Simulation summary

1. LaPt<sub>2</sub>GeSb in P2<sub>1</sub>/m: r2SCAN meta-GGA interband ε2 (3 eV) 11, interband ε2 (5 eV) 8.2
2. Y<sub>2</sub>Ru in I4/mmm: r²SCAN+rVV10 interband ε2 (0.5 eV) 23, interband ε2 (0.75 eV) 23, interband ε2 (1 eV) 29, interband ε2 (1.25 eV) 29, interband ε2 (1.5 eV) 27, interband ε2 (2 eV) 15